- Ag1 Al2 Cr1 (P4/mmm, #123): r2SCAN energy of formation 0.12 eV per atom
- Sc2 Te3 (P2₁/m, #11): r2SCAN+rVV10 calculated band gap 0.46 eV
- Cs1 I1 O3 (R3m, #160): r2SCANh energy of formation -0.99 eV per atom [expt.: Cs1 I1 O3 (phase not stated): formation enthalpy -526.3 kJ/mol (298 K)]
- Al2 As1 Au5 Sr1 (R3m, #160): PBEsol calculated band gap 0.00 eV
- Zn11 Zr1 (Pm3̄m, #221), temperature: melting, phases: both: ab initio molecular dynamics (r2SCAN, at a learned potential's melting point) volume of the crystal at the calculated melting point, by ab initio dynamics 15.66 Å³ per atom
- Cs1 S4 Ta1 (Cm, #8), start: r²SCAN: G0W0 from r2SCAN least direct gap by G0W0 from r2SCAN 2.91 eV, excess of the least direct gap over the band gap by G0W0 from r2SCAN 0.00 eV
- Hf1 S5 Zn3 (Pnma, #62): r2SCAN+rVV10 energy of formation -1.23 eV per atom
- ErMnO3 (Pnma): HSE06 (remark: 4f moments left out) net moment 0.00 μB per atom